Computed values

According to PBEsol+U, CsKUBr6 (space group F-43m) (remark: doubtful: it includes the strain energy of another functional's geometry) has an energy of mixing from Cs2UBr6 and K2UBr6 in the Fm-3m structure of 1.301 meV/atom.